Computed values

* InKI₂ (space group R3̄m): r2SCAN+rVV10 net magnetic moment μ 0.00 μB per atom
* ErLiS₂ (space group P3̄m1): rev-vdW-DF2 (remark: 4f moments left out) net magnetic moment μ 0.00 μB per atom
* AlLi₇ (space group Fm3̄m): DFT (PBE) net magnetic moment μ 0.00 μB per atom
* Fe₃MnWGe₂ (space group R3m): DFT (PBE) net magnetic moment μ 0.43 μB per atom
* LiPtGe (space group P4/nmm): DFT (r2SCAN) net magnetic moment μ 0.00 μB per atom
* Cu₃K₃P₂ (space group R3̄m): HSEsol net magnetic moment μ 0.00 μB per atom
* MoAgCs₂F₆ (space group Fm3̄m): r2SCAN+U net magnetic moment μ 0.30 μB per atom
* TaNiTe₂ (space group Pmna): DFT (PBE) net magnetic moment μ 0.00 μB per atom
* PdTaSi (space group Pnma): DFT (PBE) net magnetic moment μ 0.00 μB per atom
* Ni₈Y (space group I4/mmm): DFT (PBE) net magnetic moment μ 0.35 μB per atom
* NiBaF₅ (space group P4₂/mmc): r2SCAN+U net magnetic moment μ 0.00 μB per atom
* Ni₉Si₂O₁₅ (space group P1): r2SCAN+U net magnetic moment μ 0.08 μB per atom
* CoCs₄S₄ (space group P4̄2₁c): DFT (r2SCAN) net magnetic moment μ 0.00 μB per atom
* ThCu₂Ba₂Se₅ (space group C2/m): DFT (r2SCAN) net magnetic moment μ 0.00 μB per atom
* Ni₂Ba₃F₁₀ (space group Amm2): DFT (r2SCAN) net magnetic moment μ 0.00 μB per atom
* NaCsH₂ (space group P4/nmm): DFT (r2SCAN) net magnetic moment μ 0.00 μB per atom